- AlAs$_{3}$Ga$_{4}$P$_{2}$ (11$\bar{2}$0) surface (space group R3m), film thickness 7.9 Å: GGA-PBEsol valence band maximum below the vacuum level 5.19 eV
- Al$_{4}$PSb$_{3}$ (space group P$\bar{4}$3m): PET-OMat-S+D3(BJ) (machine-learned potential) V/N 26.6 Å³ per atom